{"formula": "amorphous Ga2O3 (a-Ga2O3)", "case": "Ga atom (bonded to 4 O at 1.81 to 1.89 Å), pristine, quenched model 1", "xc": "HSE06 on r2SCAN geometries", "remark": "such values missed their lab check; a learned potential made the glass", "⁷¹Ga quadrupolar coupling constant C_Q [MHz]": 19.9}
{"formula": "a-InGaZnO4 (cooling rate 270 K/ps)", "case": "Ga atom (bonded to 4 O; 3.50 Å from the defect) at interstitial H (charge -1; as a hydroxyl; nearest metals Zn at 2.4 Å, Zn at 2.5 Å, Ga at 2.5 Å, Zn at 2.9 Å and Zn at 3.1 Å)", "xc": "LAK on r2SCAN geometries", "remark": "such values missed their lab check; a learned potential made the glass; metals trap two of the electrons, and in HSE06 such forms are almost never as stable as charge +1", "⁷¹Ga quadrupolar coupling constant C_Q [MHz]": 17.5}
{"formula": "amorphous In-Ga-Zn-O (In:Ga:Zn = 1:3:2)", "case": "Ga atom (bonded to 4 O; 2.80 Å from the defect) at an O vacancy holding one H (charge -1; as H on metal; the missing O was bonded to 1 In and 2 Ga; nearest metals Ga at 1.8 Å, Ga at 2.0 Å, Ga at 2.8 Å, In at 3.0 Å and Zn at 3.3 Å)", "xc": "HSE06 on r2SCAN geometries", "remark": "such values missed their lab check; a learned potential made the glass; metals trap two of the electrons, and in HSE06 such forms are almost never as stable as charge +1; includes a lasting rearrangement of the glass", "⁷¹Ga quadrupolar coupling constant C_Q [MHz]": -16.3}
{"formula": "non-crystalline Ga-Zn oxide of metal composition Ga:Zn = 2:1", "case": "Ga atom (with a share of the trapped electrons; neighbours O at 1.94, 1.97, 1.97 and 2.09 Å; nearest metal Ga at 2.41 Å; 2.52 Å from the defect) at interstitial H (charge -1; as a hydroxyl; nearest metals Ga at 2.5 Å, Ga at 2.5 Å, Zn at 2.9 Å, Ga at 3.0 Å and Ga at 3.2 Å)", "xc": "DFT (r2SCAN)", "remark": "such values missed their lab check; a learned potential made the glass; metals trap two of the electrons, and in HSE06 such forms are almost never as stable as charge +1; includes a lasting rearrangement of the glass; the sign means little, as η is near 1", "⁷¹Ga quadrupolar coupling constant C_Q [MHz]": 28.6, "EFG tensor asymmetry": 0.96}
{"formula": "amorphous In-Ga oxide (In:Ga = 1:2)", "case": "Ga atom (with a share of the trapped electrons; neighbours O at 1.88, 1.88 and 1.92 Å; nearest metal In at 2.68 Å; 1.49 Å from the defect) at an O vacancy (charge 0; the missing O was bonded to 2 In and 2 Ga; nearest metals Ga at 1.5 Å, In at 1.9 Å, In at 2.3 Å, Ga at 2.5 Å and Ga at 3.4 Å)", "xc": "LAK on r2SCAN geometries", "remark": "such values missed their lab check; a learned potential made the glass; the sign means little, as η is near 1", "⁷¹Ga quadrupolar coupling constant C_Q [MHz]": -17.1, "EFG tensor asymmetry": 0.97}
{"formula": "amorphous In-Ga-Zn oxide (In:Ga:Zn = 3:1:2)", "case": "Ga atom (bonded to 5 O; to 4 O without the defect; 3.86 Å from the defect) at interstitial H (charge -1; as a hydroxyl; nearest metals Ga at 2.4 Å, In at 2.6 Å, Zn at 2.7 Å, In at 2.7 Å and In at 2.9 Å)", "xc": "LAK on r2SCAN geometries", "remark": "such values missed their lab check; a learned potential made the glass; metals trap two of the electrons, and in HSE06 such forms are almost never as stable as charge +1; includes a lasting rearrangement of the glass", "⁷¹Ga quadrupolar coupling constant C_Q [MHz]": 10.3}
{"formula": "amorphous In-Ga-Zn-O (In:Ga:Zn = 5:1:3)", "case": "Ga atom (bonded to 4 O; 3.13 Å from the defect) at an O vacancy (charge +2; the missing O was bonded to 2 In and 2 Zn; nearest metals Zn at 2.3 Å, In at 2.6 Å, Zn at 2.8 Å, In at 2.8 Å and Ga at 3.1 Å)", "xc": "DFT (r2SCAN)", "remark": "such values missed their lab check; a learned potential made the glass; includes a lasting rearrangement of the glass", "⁷¹Ga quadrupolar coupling constant C_Q [MHz]": 10.3, "EFG tensor asymmetry": 0.21}
{"formula": "amorphous In-Ga-Zn-O (In:Ga:Zn = 1:1:4)", "case": "Ga atom (bonded to 4 O; 3.13 Å from the defect) at an O vacancy holding one H (charge -1; as H on metal; the missing O was bonded to 1 In, 1 Ga and 2 Zn; nearest metals Zn at 1.6 Å, In at 1.6 Å, Zn at 2.1 Å, Zn at 2.4 Å and Ga at 2.9 Å)", "xc": "LAK on r2SCAN geometries", "remark": "such values missed their lab check; a learned potential made the glass; it may ionize in a larger cell; metals trap two of the electrons, and in HSE06 such forms are almost never as stable as charge +1", "⁷¹Ga quadrupolar coupling constant C_Q [MHz]": 7.8}
{"formula": "non-crystalline Ga-Zn oxide of metal composition Ga:Zn = 5:1", "case": "Ga atom (with a share of the trapped electrons; neighbours O at 1.95, 1.97, 1.99 and 2.17 Å; nearest metal Ga at 2.48 Å; 2.61 Å from the defect) at interstitial H (charge -1; as a hydroxyl; nearest metals Ga at 2.3 Å, Zn at 2.4 Å, Ga at 2.5 Å, Ga at 2.6 Å and Ga at 2.7 Å)", "xc": "DFT (r2SCAN)", "remark": "such values missed their lab check; a learned potential made the glass; metals trap two of the electrons, and in HSE06 such forms are almost never as stable as charge +1; includes a lasting rearrangement of the glass", "⁷¹Ga quadrupolar coupling constant C_Q [MHz]": 32.2, "EFG tensor asymmetry": 0.77}
{"formula": "amorphous In-Ga-Zn-O (In:Ga:Zn = 1:4:1)", "case": "Ga atom (bonded to 4 O at 1.81 to 1.89 Å) (the lower in coupling of 2 such), pristine, quenched model 2", "xc": "HSE06 on r2SCAN geometries", "remark": "such values missed their lab check; a learned potential made the glass", "⁷¹Ga quadrupolar coupling constant C_Q [MHz]": -14.4}
{"formula": "non-crystalline In-Ga oxide of metal composition In:Ga = 1:5", "case": "Ga atom (bonded to 4 O at 1.80 to 1.89 Å), pristine, quenched model 1", "xc": "DFT (r2SCAN)", "remark": "such values missed their lab check; a learned potential made the glass", "⁷¹Ga quadrupolar coupling constant C_Q [MHz]": 20.3, "EFG tensor asymmetry": 0.74}
{"formula": "amorphous In-Ga-Zn-O (In:Ga:Zn = 4:2:3)", "case": "Ga atom (bonded to 4 O at 1.78 to 1.92 Å), pristine, quenched model 4", "xc": "LAK on r2SCAN geometries", "remark": "such values missed their lab check; a learned potential made the glass", "⁷¹Ga quadrupolar coupling constant C_Q [MHz]": -25.2}
{"formula": "amorphous In-Ga-Zn oxide (In:Ga:Zn = 1:2:1)", "case": "Ga atom (bonded to 4 O; 2.84 Å from the defect) at an O vacancy (charge +2; the missing O was bonded to 1 In, 2 Ga and 1 Zn; nearest metals Ga at 2.4 Å, Zn at 2.5 Å, In at 2.5 Å, Ga at 2.8 Å and Ga at 3.6 Å)", "xc": "LAK on r2SCAN geometries", "remark": "such values missed their lab check; a learned potential made the glass", "⁷¹Ga quadrupolar coupling constant C_Q [MHz]": 17.1}
{"formula": "amorphous In-Ga-Zn-O (In:Ga:Zn = 2:1:1)", "case": "Ga atom (with a share of the trapped electrons; neighbours O at 1.85, 1.94 and 2.01 Å; nearest metal Ga at 2.64 Å; 1.59 Å from the defect) at an O vacancy (charge 0; the missing O was bonded to 1 In and 2 Ga; nearest metals Ga at 1.6 Å, Ga at 1.6 Å, In at 2.1 Å, Zn at 3.2 Å and In at 3.2 Å)", "xc": "HSE06 on r2SCAN geometries", "remark": "such values missed their lab check; a learned potential made the glass", "⁷¹Ga quadrupolar coupling constant C_Q [MHz]": -20.6, "EFG tensor asymmetry": 0.80}
{"formula": "non-crystalline Ga-Zn oxide of metal composition Ga:Zn = 1:1", "case": "Ga atom (bonded to 4 O; 3.11 Å from the defect) at interstitial H (charge -1; as H on metal; nearest metals Zn at 1.6 Å, Ga at 2.6 Å, Zn at 2.6 Å, Zn at 3.0 Å and Ga at 3.1 Å)", "xc": "LAK on r2SCAN geometries", "remark": "such values missed their lab check; a learned potential made the glass; usually not the lowest form at this charge; the sign means little, as η is near 1", "⁷¹Ga quadrupolar coupling constant C_Q [MHz]": 19.4}
{"formula": "non-crystalline In-Ga oxide of metal composition In:Ga = 3:1", "case": "Ga atom (bonded to 5 O at 1.86 to 2.04 Å), pristine, quenched model 1", "xc": "LAK on r2SCAN geometries", "remark": "such values missed their lab check; a learned potential made the glass", "⁷¹Ga quadrupolar coupling constant C_Q [MHz]": 10.3}